First-principles data

With hybrid DFT (HSE06), we obtain for monoclinic Pb2Sn2HgS5(010) (Cm, No. 8) (film thickness 8.3 Å) an ionisation energy of 5.03 eV.
Calculations on an atomically thin sheet of monoclinic InGa3Se3S (Pm, No. 6) (1L nanosheet) with PBEsol+D3(BJ) yield an ionisation energy of 5.90 eV.
With hybrid DFT (HSE06), we obtain for the (11-20) surface of CsTlTe (P3m1) (9.9 Å film) an ionisation energy of 3.83 eV.
Calculations on orthorhombic CsNaPtAs2(100) (Cmcm, No. 63) (film thickness 6.8 Å) with HISS yield an ionisation energy of 2.28 eV.
Calculations on rhombohedral La2AsBi(11-20) (R-3m, No. 166) (film thickness 8.9 Å) with r²SCAN+SOC yield an ionisation energy of 3.40 eV.
Calculations on the (100) surface of Al5P2Sb3 (Imm2) (8.3 Å film) with sX-LDA yield an ionisation energy of 5.64 eV.
With hybrid DFT (HSE06), we obtain for the (100) surface of ZnSe (Pmmn) (8.0 Å film) an ionisation energy of 6.48 eV. In the lab, ZnSe (phase not stated) shows an ionisation energy of 6.82 eV (photothreshold).
Calculations on monoclinic BaCoTe2O8(100) (C2/m, No. 12) (film thickness 12.7 Å) with hybrid DFT (HSE06) yield an ionisation energy of 6.62 eV.
With rev-vdW-DF2, we obtain for a sheet of H4Al2Si2O9 (P1) (2 layers) (remark: doubtful) an ionisation energy of 8.43 eV.
With HISS+SOC, we obtain for orthorhombic ZnInNO(010) (Pmc21, No. 26) (film thickness 5.8 Å) (remark: doubtful: the cells may differ in a second way, such as a distortion that only some of them made, so their differences needn't come from the stated change) an ionisation energy of 6.33 eV.
With PBEsol+SOC, we obtain for an atomically thin sheet of VPtSe4 (remark: doubtful) an ionisation energy of 4.77 eV.
Calculations on monoclinic Ag2HgSiS3Se(010) (Cm, No. 8) (film thickness 7.9 Å) with WC yield an ionisation energy of 5.91 eV.
Calculations on an atomically thin sheet of trigonal Hf3S4Se2 (P31m, No. 157) (layer count 4) with rev-vdW-DF2 (remark: doubtful) yield an ionisation energy of 6.33 eV.
With DFT (PBEsol), we obtain for the (11-20) surface of ScInS2 (R-3m) (3.7 Å film) an ionisation energy of 5.41 eV.
Calculations on orthorhombic MgZnTe2(010) (Pna21, No. 33) (film thickness 8.9 Å) with hybrid DFT (HSE06) yield an ionisation energy of 6.17 eV.
Calculations on the (001) surface plane of triclinic potassium tribromide (KBr3) (P-1, No. 2) (film thickness 21.0 Å) with DFT (PBEsol) yield an ionisation energy of 6.14 eV.
With DFT (PBEsol), we obtain for the (001) surface of Cs2PaF7 (C2/c) (7.0 Å film) an ionisation energy of 7.71 eV.
With TASK, we obtain for the (110) surface of MgSO4 (I41/amd) (11.6 Å film) an ionisation energy of 8.47 eV.
Calculations on the (001) surface plane of monoclinic silver tellurite (Ag2TeO3) (P21/c, No. 14) (film thickness 10.8 Å) with DFT (PBEsol) yield an ionisation energy of 4.76 eV.
Calculations on scheelite-type cesium pertechnetate(001) (I41/a, No. 88) (film thickness 3.5 Å) with DFT (r2SCAN) yield an ionisation energy of 7.76 eV.
With SG4, we obtain for a slab cut parallel to the (100) plane of Ba2Cu2O3 (thickness t ≈ 13 Å (ordered-cell indices), Pb substitution at the outermost Ba sites) an ionisation energy of 4.32 eV.
With DFT (r2SCAN), we obtain for orthorhombic KHg2AlS4(100) (I222, No. 23) (film thickness 12.8 Å) an ionisation energy of 6.26 eV.
With rVV10, we obtain for an atomically thin sheet of monoclinic Ge3S2I2 (C2/m, No. 12) (1L nanosheet) an ionisation energy of 5.58 eV.
Calculations on triclinic PdSeI2(010) (P-1, No. 2) (film thickness 12.7 Å) with MGGAC yield an ionisation energy of 5.98 eV.
Calculations on the (010) surface of Ba2Y2O5 (C2/m) (4.3 Å film) with DFT (PBEsol) yield an ionisation energy of 3.69 eV.
With hybrid DFT (HSE06), we obtain for the (010) surface of AgGaO2 (Pna21) (3.5 Å film) an ionisation energy of 6.97 eV.
With AM05, we obtain for rhombohedral MgHgI2(11-20) (R-3m, No. 166) (film thickness 12.3 Å) an ionisation energy of 4.34 eV.
Calculations on the (010) surface plane of orthorhombic caesium tetrafluoroborate (CsBF4) (Pnma, No. 62) (film thickness 8.7 Å) with DFT (r2SCAN) yield an ionisation energy of 8.76 eV.
Calculations on the (001) surface plane of cubic lithium hexafluorophosphate (LiPF6) (Fm-3m, No. 225) (film thickness 14.6 Å) with EV93 yield an ionisation energy of 9.31 eV.
Calculations on trigonal HgZn3Se4(11-20) (P3m1, No. 156) (film thickness 6.1 Å) with hybrid DFT (HSE06) yield an ionisation energy of 6.35 eV.
With DFT-LDA, we obtain for the (101) surface plane of tetragonal zinc silicate (Zn2SiO4) (I-42m, No. 121) (film thickness 12.1 Å) an ionisation energy of 7.38 eV.
Calculations on orthorhombic In2AlNP2(010) (Imm2, No. 44) (film thickness 7.9 Å) with DFT-LDA yield an ionisation energy of 4.64 eV.